{"formula": "rhombohedral cadmium chloride", "sg": "R-3m, No. 166", "case": "+2% equibiaxial strain in (0001), other strain components zero", "xc": "PBE+D3(BJ)", "lowest optical phonon at the zone centre (negative if imaginary) [cm⁻¹]": 122.0, "mean electronic relative permittivity": 3.391, "long-wavelength refractive index (mean over directions)": 1.842, "birefringence (extraordinary less ordinary index)": -0.199, "measured": "unstrained CdCl2 (R-3m): refractive index = 1.85 (at 589 nm, middle principal value)"}
{"formula": "monoclinic TiPtSi2", "sg": "Pm, No. 6", "xc": "PET-OMAD-S (machine-learned potential)", "lowest optical phonon at the zone centre (negative if imaginary) [cm⁻¹]": 57.12}
{"formula": "C40 chromium disilicide", "sg": "P6_222, No. 180", "case": "at 4.5 GPa", "xc": "PET-OMAD-S (machine-learned potential)", "lowest optical phonon at the zone centre (negative if imaginary) [cm⁻¹]": 194.4}
{"formula": "YZrCl2", "case": "sheet, +3.6% biaxial strain in its plane", "xc": "GGA-PBE", "lowest optical phonon at the zone centre (negative if imaginary) [cm⁻¹]": 74.69}